Compound, Symmetry, Case, experiment, Functional, Remark, Result
Cu5Co3Ru2, P-6m2, "Pt_Ru center, 16.7% Pt-doped", -, PBEsol+DMFT, -, largest persistent d-electron local moment in the paramagnet 0.688 Bohr magnetons; highest instantaneous on-site magnetic moment of the d electrons 1.601 Bohr magnetons
HgPb2S2I2, C2/m, "(010) surface plane, slab thickness = 11.1 Å", -, TM, -, ionisation energy 5.80 eV
Al2GeS, I-42d, "(110) surface plane, slab thickness = 3.9 Å", -, LDA, -, ionisation energy 5.24 eV
orthorhombic V2O5, Pmmn, "(100) surface plane, slab thickness = 3.5 Å", -, HISS, -, ionisation energy 9.54 eV
W3RuIr2, P4/mmm, "(110) surface, 7.8 Å film", -, PBEsol, -, calculated band gap Eg 0.00 eV
Cu2Pt2Co, R-3m, "(10-11) surface plane, slab thickness = 9.2 Å", -, r2SCAN, -, magnetization M 0.52 Bohr magnetons per atom
ordered In0.5Al0.375Ga0.125S0.75Se0.25, -, freestanding sheet, -, TPSS, -, harmonic mean of the directional hole effective masses 3.471 m0
Ga2Rh2Y, Cmme, -, -, r2SCAN, -, a 5.996 Å; b lattice parameter 5.998 Å; unit-cell edge length c 9.863 Å
CrScO3, Pnma, "(001) surface plane, slab thickness = 10.0 Å", -, HSE06, not the ground state, ionisation energy 6.09 eV
AlPtCaSr, R3m, -, -, TM, doubtful: it includes the strain energy of another functional's geometry, heat of formation -0.52 eV per atom
ZnTe, P6422, "Pt substituting for Zn, 1 in 12", undoped ZnTe (F-43m): band gap = 2.3 eV (300 K), HSE06, -, calculated largest gap near EF 0.227 eV; calculated HOMO-LUMO energy gap ΔEHL 0.227 eV
Bi4ScYbO8I2, I4/mmm, -, -, MACE-MPA-0 (machine-learned potential), -, cell volume per atom 18.5 Å3/atom
Y3Si4, Cmcm, "Ga_Si center (next to 2 Si), 1/16 substitution", -, HSE06, doubtful: it includes the strain energy of another functional's geometry, energy of substitution 0.45 eV
KAgF3, Pnma, "(100) surface, 12.3 Å film", -, r2SCAN, -, electron work function 6.31 eV
InGa4P2As3, I-4m2, "(100) surface, 6.0 Å film", -, HSE06, -, conduction band minimum below the vacuum level 4.62 eV
chalcopyrite BeGeAs2, -, "(110) surface plane, slab thickness = 15.3 Å", -, LDA, -, ionisation energy 5.16 eV